Calculated properties

According to HSE06-D3(BJ)//r2SCAN+rVV10 with a ωB97M-V cluster correction, the etch step (*O)2SiCl2 + HCl(g) + H2O(g) → (*O)SiCl3 + *OH + H2O(g) (HCl breaking the Si-O back bond, with H2O as the proton's relay; once the site has reacted with 1 HCl) on SiO<sub>2</sub>(101) surface in the α-cristobalite phase with a silanol number of 4.9 OH/nm² (single silanols) (1.63 nm² surface cell) (remark: not checked against measurements; a better way to the gas may need less) has a desorption energy E<sub>des</sub> of the volatile product of 0.58 eV.
According to rev-vdW-DF2//r2SCAN+rVV10, the etch step (*C)3Si• + ClF3(g) → (*C)3SiF + ClF2(g) (the dangling bond taking F from ClF3) on H-covered 4H-SiC(0001) with one adatom bound to each topmost Si (0.98 nm² surface cell) (remark: not checked against measurements; a state is metallic, and so sensitive to the k-mesh; a structure isn't fully relaxed; on the hexagonally stacked one of this polytype's two terraces) has a desorption energy E<sub>des</sub> of the volatile product of 0.41 eV.